Simulation summary

Calculations on In2Ga5As6Sb (No. 160) with DFT (PBEsol) yield a lowest zone-centre optic mode frequency (negative when imaginary) of 27.32 cm-1.
Calculations on ordered BeSe0.4Te0.6 (No. 119) with DFT (r2SCAN) yield a lowest zone-centre optic mode frequency (negative when imaginary) of 71.61 cm-1, a relative permittivity ε_r (electronic contribution, averaged over directions) of 6.422, a long-wavelength index of refraction (isotropic average) of 2.534 and a signed birefringence (n_ε − n_ω) of -0.005.